Calculated properties

With HSE06, we obtain for CaMg7Si8As16 in P1, triclinic a calculated band gap of 2.13 eV.
With r2SCAN, we obtain for Ho3Pd2Ge3 in Cmcm, orthorhombic (remark: 4f levels left out) a calculated band gap of 0.00 eV.
Calculations on TmAgS2 in Pnma, orthorhombic with HSE06 (remark: 4f levels left out) yield a calculated band gap of 3.09 eV.
Calculations on SnGeO4 in Pbcn with HSE06 yield a calculated band gap of 3.52 eV.
With r²SCAN+U, we obtain for Gd3CuO6 in P-1, triclinic a calculated band gap of 0.90 eV.
With HSE06, we obtain for Ca2Al2O5 in Pbam, orthorhombic a calculated band gap of 4.64 eV.
Calculations on HfGe7O16 in P2, monoclinic with HSE06 yield a calculated band gap of 5.52 eV.
Calculations on ordered Ge0.875Si0.125O2 in Pmmm, orthorhombic with HSE06 yield a calculated band gap of 4.07 eV.